Calculated properties

H3O⁺-mediated Si–O bond hydrolysis in Si(OH)2F–OSi(OH)3 (SiO2 cluster model) in aqueous solution, with 1 more explicit water and 1 M etchant, adduct-forming associative path by PBE0-D3(BJ)/SMD//B3LYP-D4 (remark: this method missed its lab check; with so few waters the barrier may be far off) → activation free energy at 25 °C (largest rise from the reactants or any earlier minimum) 91.2 kJ mol⁻¹, common logarithm of the transition-state theory (TST) rate per bond per second in 1 molar etchant at 25 °C -3.2
a 3-atom Sb cluster on β-Si3N4(10-10) with 4.5 NH2 and 4.5 NH per nm², lowest form found, unreacted with the surface by DFT-PBEsol (remark: the same calculation in r2SCAN+rVV10 missed its lab check) → E_b = [n E_adatom/slab − E_cluster/slab − (n − 1) E_slab]/n 1.81 eV, average energy per atom needed to remove all atoms of the cluster from the surface to vacuum as free atoms 2.37 eV
hydroxylated monoclinic-phase HfO2(001) at 7.6 bridging OH per nm², reaction O-H* + O-AlMe(OiPr)* → (O)2Al(OiPr)* + CH4 (later ligand exchange; following O-H* + AlMe2(OiPr) → O-AlMe(OiPr)* + CH4; the grafted Al is bonded to two O and one OH of the surface), calculated in a cell of 1.06 square nanometers by r2SCAN+rVV10 → energy of the slab's highest occupied state with respect to vacuum prior to reaction -6.45 eV, vacuum-referenced LUMO level of the slab prior to the reaction -2.20 eV, outward dipole moment of the cell at the transition state relative to the unreacted surface 0.28 e Å
amorphous InGaZnO4 quenched at 3 K/ps, In atom (bonded to 5 O; 3.59 Å from the defect) at an O vacancy holding one H (charge -1; as H on metal; the missing O was bonded to 2 In and 1 Zn; nearest metals In at 1.8 Å, In at 1.9 Å, Zn at 2.2 Å, Ga at 3.3 Å and Zn at 3.5 Å) by HSE06 on r2SCAN geometries (remark: such values missed their lab check, which had only other elements; a learned potential made the glass; it may ionize in a larger cell; metals trap two of the electrons, and in HSE06 such forms are almost never as stable as charge +1) → ¹¹⁵In quadrupolar coupling constant C_Q -104 MHz
MgO (Fm-3m), Hg on Mg's site, net spin 0 μB at charge 0 and 1 μB at charge -1 by DD-r2SCAN (remark: such values missed their lab check) → photon energy of vertical emission on electron capture at charge 0, if radiative 0.43 eV, E_abs for electron photoemission to the conduction band from q = -1 (vertical) 3.11 eV, vertical emission energy for radiative hole capture at charge state -1 5.51 eV, vertical photoionisation energy for hole release from charge state 0 8.19 eV
hydroxylated (001)-oriented monoclinic ZrO2 surface with 7.5 × 10¹⁴ bridging OH/cm², band of the O-H stretch of hydrogen-bonded OH bonded to two Zr (4 modes per cell), cell covering 1.1 square nanometres by DFT-PBEsol (remark: such values missed their lab check in r2SCAN+rVV10) → intensity-weighted average harmonic wavenumber 3297 cm^-1
SiBr2I* → SiBr2* + I* on the Sc/Si-terminated ScSi(010) surface (lattice constants c < a < b) by rev-vdW-DF2 (remark: the saddle is mainly another motion than the bond's breaking; further bonds break past the saddle) → Si-I bond length in the transition state (breaking bond) 3.26 Å, modulus of the imaginary harmonic frequency of the transition structure on a rigid slab 45 cm^-1, net Bader charge of the adsorbate at the transition state -1.39 e, ZPE(TS) − ZPE(reactant state) -0.01 eV
wurtzite GaN (P63mc), Ir on Ga's site, charge +1, spin 1/2, about Cs symmetry, nucleus: N with 3 Ga at 1.94 to 1.99 Å and 1 Ir at 1.99 Å, 1.99 Å from the atom with the most spin, mean of 2 alike by DFT-HSE06 → ¹⁴N A-tensor eigenvalue of smallest magnitude 8.95 MHz, principal component of A(¹⁴N) with the second-largest magnitude 10.8 MHz, largest-magnitude principal value of the ¹⁴N hyperfine tensor 29.8 MHz, core-polarization correction to the ¹⁴N Fermi-contact hyperfine coupling -5.51 MHz
Si (silicon), pair made of substitutional Zn and interstitial Cr, charge 0, spin 2, about Cs symmetry, nucleus: Si with 4 Si at 2.33 to 2.42 Å and 1 Cr at 2.54 Å, 2.54 Å from the atom with the most spin, mean of 2 alike by r2SCAN on HSE06 geometries (remark: the isotropic part lacks core polarization) → Fermi-contact hyperfine coupling a for silicon-29 7.20 MHz, b(²⁹Si) (A∥ = a + 2b) 1.11 MHz
GaP (110) surface, otherwise clean, reaction Al(CH3)2* → AlCH3* + CH3(g) (desorption of a radical) at a surface P atom, cell cross-section 1.25 nm² parallel to the surface by rev-vdW-DF2//r2SCAN+rVV10 (remark: not checked against measurements) → E_des 2.64 eV
Cu in place of one N atom in the top plane of the TiN(100) surface, Cu relaxes off the site by rev-vdW-DF2 (remark: this method missed its lab check on pure metals) → Cu-for-N substitution energy vs. solid Cu (Cu source) and NH3(g) less 3/2 H2 (N sink) 2.71 eV
single Bi atom adsorbed on clean WC(0001) with W as the outermost layer by RPBE (remark: the same calculation in r2SCAN+rVV10 missed its lab check on metal adatoms) → E_b of the adatom relative to the free atom (negative = bound) -3.481 eV
clean AlN(0001) slab with Al adatoms in 2×2 periodicity, reaction NH2N(CH3)2(g) → NH2* + N(CH3)2* (dissociative adsorption; NH2 goes to the Al rest atom and N(CH3)2 to the Al adatom) at an adatom and the nearest rest atom (bare Al and bare Al), calculated in a cell of 1.00 square nanometers by r2SCAN+rVV10 (remark: its k-points omit Γ, so the gap may be too wide) → energy of the slab's highest occupied state with respect to vacuum prior to reaction -4.51 eV, vacuum-referenced LUMO level of the slab prior to the reaction -3.00 eV
near-surface diffusion of atomic P into the Rh(111) slab, 1.8 P per nm², inward diffusion, most stable site on the surface to most stable site at 2.15–4.3 Å depth by RPBE + harmonic transition-state theory on rescaled rev-vdW-DF2 geometries and vibrations (remark: not checked against measurements; the saddle leads to a state with a displaced host atom) → decadic logarithm of the 200 °C rate coefficient in s⁻¹ -22.7, decadic logarithm of the 300 °C rate coefficient in s⁻¹ -16.5, decadic logarithm of the 400 °C rate coefficient in s⁻¹ -12.2
amorphous CaMgSi2O6 network, reaction Ca-O + NH3 → Ca-NH2 + H-O of one molecule with one Ca-O bond, at one 2.31 Å bond picked for a low transition state and for a low product, with the attacked Ca bonded to 6 O, and the leaving O to 1 Si and 2 Ca at angles of 108° and 132° to the bond, in the product by r2SCAN+rVV10 (remark: a learned potential made the glass; other bonds change too; the attacked bond doesn't fully break) → q_Bader(attacked Ca) 1.63 e, leaving O Bader charge -1.53 e, Bader effective charge of the N atom originating from the molecule -1.46 e, net Bader charge on the transferring H 0.66 e
reaction Cu(hfac)2* → Cu(CF3C(O)CC(CF3)O)(hfac)* + H* on Al/Cu-terminated θ-CuAl2(101), hfac: hexafluoroacetylacetonate by optB88-vdW//rev-vdW-DF2 (remark: the same calculation in rev-vdW-DF2 missed its lab check; a bond is so stretched that an adsorbate may be little more than its pieces; the surface itself rearranges; the barrier may be far too high, as the path may not begin at the reactant's lowest pose; it probably has a faster way to split) → activation barrier relative to the adsorbed reactant 1.54 eV
amorphous Ga2O3, one Kr atom, at one cell's bottleneck, in a ring of 6 Ga and 6 O atoms, centred 1.69 Å from the nearest atom of the undisturbed glass, closest contact Kr to O 2.55 Å by rev-vdW-DF2 on r2SCAN+rVV10 geometries (remark: not checked against measurements; a learned potential made the glass; bonds of the glass change) → percolation barrier for permeation through the glass, measured from the free gas 4.73 eV, activation energy for diffusion, from the most stable site to the top of the easiest path through the glass 3.66 eV
O-atom transfer CuI(g) + N2O(g) → CuOI(g) + N2(g) by PW6B95-D3(BJ)//ωB97X-D3(BJ) (remark: the same calculation in ωB97M-V missed its lab check on activation energies; spin-contaminated; a lower saddle may exist; a far lower saddle may exist) → activation enthalpy ΔH‡ at 298 K for the singlet pathway from isolated reactants 116.0 kJ mol⁻¹
C2H5 on Ir(111) with 1.9 hfac nm⁻² preadsorbed, 1.61 nm² cell, hfac: hexafluoroacetylacetonate by RPBE//rev-vdW-DF2 (remark: the same calculation in rev-vdW-DF2 missed its lab check on clean surfaces) → formation energy w.r.t. CH4(g) + H2(g) 1.92 eV
gallium zinc oxide (amorphous, 1 Ga per 5 Zn), Zn atom (neighbours O at 1.94, 1.97, 2.04 and 2.05 Å; nearest metal Ga at 3.18 Å; 5.08 Å from the defect) at an O vacancy holding one H (charge 0; as H on metal; the missing O was bonded to 2 Ga and 1 Zn; nearest metals Ga at 1.9 Å, Ga at 2.1 Å, Zn at 2.5 Å, Zn at 2.8 Å and Zn at 2.8 Å) by DFT-r2SCAN (remark: a learned potential made the glass; it may ionize in a larger cell; this form is never the stable one in HSE06) → N_s↑ − N_s↓ in the atom's PAW sphere 0.002 electrons, on-site p spin magnetisation within the PAW radius 0.001 electrons, n_d↑ − n_d↓ in the atom's PAW sphere 0.001 electrons
alpha-quartz silica (P3221, no. 154), pair made of a C dopant on a Si site and interstitial Cu, C1 geometry, q = 0 by PBEsol at r2SCAN's lattice → ⟨d(C–O)⟩ over 2 O neighbors of the defect C 1.289 Å
protolytic elimination of C2H6 from Ga(C2H5)2(CH3O) + CH3OH to form Ga(C2H5)(CH3O)2 in the gas phase by r2SCAN-D4//ωB97X-D3(BJ) (remark: the same calculation in ωB97M-V missed its lab check on activation energies) → activation enthalpy ΔH‡ at 298 K for the singlet pathway from isolated reactants 28.2 kJ mol⁻¹
Si-Si bond cleavage in Si(SiH3)(OH)2-SiH3 (a cluster model of silicon) by OH⁻ in aqueous solution, with 1 more explicit water and 1 M etchant, adduct-forming associative path by DLPNO-CCSD(T)/CBS//B3LYP-D4 plus ωB97M-V/SMD solvation (remark: this method missed its lab check; the change with temperature is unreliable; with so few waters the barrier may be far off) → common logarithm of the transition-state theory (TST) rate per bond per second in 1 molar etchant at 80 °C 5.3
CH3CH2I(ads) → CH3CHI(ads) + H(ads) on Ru(0001) at a Cl precoverage of 5.9 nm⁻², 1.02 nm² of surface per periodic cell by r2SCAN+rVV10//rev-vdW-DF2 (remark: not checked against measurements) → surface reaction energy ΔE, each adsorbate in its own cell 0.27 eV